First-principles data

Ba(N3)2 (space group R-3m) by DFT-r2SCAN → E$_{form}$ -0.17 eV atom⁻¹; vs experiment: Ba(N3)2 (P21/m): formation enthalpy -5.3 kcal/mol, or -0.0328 eV/atom
NaSnP (space group R3m) by DFT-r2SCAN → E$_{form}$ -0.36 eV atom⁻¹
AsP (space group C2/m) by HSE06, on the structure from r²SCAN+rVV10 → ion-clamped dielectric constant from the HSE06 hybrid functional 12.29
LaPd$_5$ (space group Cmmm) by PBEsol with the coupling to phonons → Sommerfeld constant γ 9.01 mJ/(mol K²)
UMoCo$_2$ (space group P222$_1$) by DFT-r2SCAN (remark: the magnetic order is undecided) → largest atomic magnetic moment 0.40 μB, net magnetization 0.00 T, spin polarization ratio at the Fermi energy (absolute value) 0.0 %, E(lowest non-FM order) − E(FM) -1 meV per magnetic atom
CsBSe$_2$ (space group P$\bar{6}$) by r²SCAN+rVV10 → calculated direct band gap 2.55 eV
LiAlF4 (space group P3121) by r²SCAN, of the electrons alone, at long wavelengths → birefringence δ 0.003, refractive index n 1.308
Cr2MnB12 (space group Pnnm) by DFT-r2SCAN → calculated electronic band gap 0.00 eV